First-principles data

Task: estimate the r2SCAN on r2SCAN+rVV10 geometries result for substitutional Y_Hf defect at the (110) 180° domain wall of Pca2_1 HfO2 (with the tetragonal pattern reversed and the polar layers in register, charge -1, defect at (0, 0, 0) of the non-polar parent's cell, one defect per 73 Å² of wall, wall moving with oxygen crossing the cation plane) (remark: not checked against measurements; depends on the cell's width).
Answer: total barrier to moving the same area of domain wall with no defect present 0.283 eV

Q: What does r2SCAN+rVV10 give for Gd in place of Hf at the 180° domain wall on (010) in polar orthorhombic (Pca21) Hf0.5Zr0.5O2 (with the tetragonal pattern kept and the polar layers in register, cations ordered in planes that alternate along c, charge -1, defect at (0, 0, 0) of the non-polar parent's cell, one defect per 53 Å² of wall, wall moving with oxygen staying in its cation tetrahedron) (remark: not checked against measurements; uncorrected for its images' field, which can attract the wall)?
A: The largest overall uphill energy for the domain wall to get past the defect, easier of the two directions is 0.337 eV and the overall barrier to wall passage through the defect, higher-barrier direction is 0.483 eV.

Task: estimate the DFT (r2SCAN) result for an In atom (bonded to 6 O; 3.94 Å from the defect) at an O vacancy holding one H (charge +1; as H on metal; the missing O was bonded to 1 In, 1 Ga and 1 Zn; nearest metals Zn at 1.8 Å, Ga at 2.0 Å, In at 2.7 Å, Zn at 3.3 Å and Zn at 3.4 Å) in amorphous indium gallium zinc oxide with an atomic ratio of In:Ga:Zn = 5:1:6 (remark: such values missed their lab check, which had only other elements; a learned potential made the glass).
Answer: C_Q(¹¹⁵In) -122 MHz and quadrupole asymmetry parameter η 0.42

Task: estimate the hybrid DFT (HSE06) result for an N vacancy near the interface of SiO2 on the polar faces of GaN (1.3 Å into the GaN from interface 1, the Ga face, (0001), of GaN against SiO2, at a site bonded to 4 Ga) (remark: one site in one model; this method missed its lab check).
Answer: isotropic HFCC (69Ga) of the atom with the largest spin population, charge state -2 2331.8 MHz